We ran DFT-PBEsol on the rutile phase of TiO2 ((101) epitaxial film at a biaxial misfit strain of +0.5%, P1 phase) (remark: not checked against measurements; its symmetry isn't settled) and found that its strain energy relative to the unstrained cell is 1.7 meV per formula unit and its average in-plane stress (tensile positive) is 1.7 GPa.